We ran r²SCAN on UAm2N4 in Pbam and found that its volume magnetization μ_0M is 1.35 T and its Fermi-level spin polarization is 100 %.
We ran r²SCAN on Y₁₀In₃Te₃ in No. 189 and found that its shortest Y–Te distance is 3.06 angstrom, its shortest Y–In distance is 3.08 angstrom and its Y–Y nearest-neighbor distance is 3.20 angstrom.
When C₄H₁₀Cl₂N₆O₄Zn in No. 14 is calculated with r2SCAN+rVV10 shifted to the HSE06 gap, the refractive index at 62° from [001] at a wavelength of 589 nm is 1.54, the real part of the refractive index for E ∥ b at 589 nm is 1.77 and the 589 nm refractive index along an indicatrix axis inclined at 26° to a is 1.78.
When Li₄Sc₃PuS₈ in No. 166 is calculated with r²SCAN, the mean Li Bader volume is 3.8 Å3, the mean Sc Bader volume is 10.2 Å3, the mean Pu Bader volume is 19.0 Å3 and the mean S Bader volume is 29.6 Å3.
When Sc2MnSi2 in P4/mbm is calculated with r²SCAN, the Sc 3d projected DOS at the Fermi level (states/eV per Sc atom) is 0.58, the Mn 3d projected DOS at the Fermi level (states/eV per Mn atom) is 0.37 and the Si 3p projected DOS at the Fermi level (states/eV per Si atom) is 0.15.
We ran r2SCAN+U on CaNi₃(P₂O₇)₂ in No. 14 and found that its mean Ca Bader volume is 12.6 Å3, its mean Ni Bader volume is 9.0 Å3, its mean P Bader volume is 2.8 Å3 and its mean O Bader volume is 13.7 Å3.
We ran r²SCAN on PtAuIn₄ in No. 123 and found that its D(E_F) with spin-orbit interaction is 0.34 per eV per atom.
We ran r²SCAN on Y₄FeSb in No. 15 and found that its maximum spin moment within an atomic sphere is 2.54 μ_B.
We ran r²SCAN on Cr₂MnCo in No. 216 and found that its imaginary dielectric function ε_2 (interband only) at 0.5 eV is 60, its imaginary dielectric function ε_2 (interband only) at 0.75 eV is 19, its imaginary dielectric function ε_2 (interband only) at 1 eV is 17, its imaginary dielectric function ε_2 (interband only) at 1.25 eV is 27, its imaginary dielectric function ε_2 (interband only) at 1.5 eV is 24 and its imaginary dielectric function ε_2 (interband only) at 2 eV is 31.
We ran r2SCAN+rVV10 on BaGdAgPo₃ in No. 63 and found that its per-atom electron population of the occupied Ag(4d) states is 9.8, its centre of gravity of the occupied Ag 4d states with respect to the top of the valence band is -4.44 eV, its per-atom electron population of the occupied Po(6p) states is 4.8 and its centre of gravity of the occupied Po 6p states with respect to the top of the valence band is -2.24 eV.
We ran r²SCAN on Na3CrV3S8 in R3m and found that its density of states at the Fermi level is 0.24 per eV per atom.
We ran r2SCAN+rVV10 on C₁₃H₉N₃O₄Se in No. 2 and found that its electron effective mass m_e* at 18° to [110] is 6.8 m_e, its m_e* (17° from [100]) is 22 m_e and its electron effective mass m_e* at 6° from the (001) normal is 49 m_e.